Sc5AgS8 [F-43m] by DFT-HSE06 => theoretical bandgap 2.45 eV